1. Mn5NiSnGe [Amm2]: BLYP (remark: doubtful: it includes the strain energy of another functional's geometry) formation energy per atom 0.20 eV per atom
2. GaInP2 [No. 8]: PBEsol formation energy per atom -0.29 eV per atom